Computed values

optB88-vdW//r2SCAN+rVV10 run on chlorinated monoclinic HfO2(-111), with 2.3 terminal Cl and 6.9 bridging Cl per nm², reaction Cl* + aniline → NHPh* + HCl, 1.31 nm² cell (remark: not checked against measurements; includes the strain of a crowded layer) finished: ΔE, separated reactants → adsorbed products = 0.44 eV, reaction energy from the separated reactants to the separated products = 0.70 eV, desorption energy E_des of the gas-phase product = 0.26 eV
optB88-vdW//r2SCAN+rVV10 run on bare Co(0001) slab, reaction CCTBA → C12H9Co2O6* + H* (by C-H scission; CCTBA = dicobalt hexacarbonyl tert-butylacetylene), lateral cell area: 1.47 nm² (remark: not checked against measurements) finished: ΔE, separated reactants → adsorbed products = -4.45 eV
rev-vdW-DF2//r2SCAN+rVV10 run on clean (100) surface of TiN, reaction C6H18NSi2* → CH3* + C5H15NSi2* at a full inhibitor layer of hexamethyldisilazane (bound by SiMe3(NHSiMe3) → Si2C6H18N* + ½ H2; 1.7 per nm²), lateral cell area: 1.78 nm² (remark: r2SCAN+rVV10 missed its lab check on layers' densities and losses; the products may lie far above their lowest places) finished: ΔEr (products adsorbed on the surface) = 0.90 eV
r2SCAN+rVV10 run on bare Cu(111) slab, reaction HfCl4 → HfCl3* + Cl* at a full inhibitor layer of thiophene (bound by thiophene → C4H3S* + ½ H2; 4.7 per nm²), less one molecule per cell,, lateral cell area: 1.48 nm² (remark: not checked against measurements; the inhibitors move aside, over an unknown barrier) finished: ΔE, separated reactants → adsorbed products = -0.48 eV
r2SCAN+rVV10 run on a-SiO₂ with a surface OH coverage of 4.1 per nm², reaction C6H15Si* + H2O → C6H16OSi + H* at a full inhibitor layer of butyl(dimethylamino)dimethylsilane (bound by SiMe2(nBu)(NMe2) + H* → SiC6H15* + C2H7N; 2.1 per nm²), lateral cell area: 1.45 nm² (remark: this method missed its lab check on layers' densities and losses; one patch of a glass that a learned potential made; the slab has a lower form) finished: ΔE, separated reactants → adsorbed products = -0.25 eV, reaction energy from the separated reactants to the separated products = 0.84 eV, desorption energy E_des of the gas-phase product = 1.09 eV
optB88-vdW//r2SCAN+rVV10 run on bare W(110) slab, reaction MoCl5 → MoCl4* + Cl* at a full inhibitor layer of phenol (bound by phenol → C6H5O* + ½ H2; 2.7 per nm²), lateral cell area: 1.48 nm² (remark: not checked against measurements; other bonds change too; the inhibitors move aside, over an unknown barrier) finished: ΔE, separated reactants → adsorbed products = -1.60 eV
rev-vdW-DF2//r2SCAN+rVV10 run on Si(110), with one H on each top Si atom, reaction Si-H* + MoOCl4 → Si-Cl* + MoHOCl3, 1.25 nm² cell (remark: not checked against measurements; the gaseous product is hardly bound there) finished: ΔE, separated reactants → adsorbed products = -0.08 eV
r2SCAN+rVV10 run on wurtzite CoO(0001) with 5.7 bridging OH per nm² (a model of cobalt's native oxide), reaction MoO2Cl2 → MoO2Cl2* (between the inhibitors) at a full inhibitor layer of 3-hexyne (bound by hexyne + H* → C6H11*; 2.8 per nm²), less one molecule per cell,, 1.40 nm² cell (remark: not checked against measurements; a surface atom is drawn up, over an unknown barrier; the reference layer relaxed to a lower form) finished: ΔE, separated reactants → adsorbed products = -2.20 eV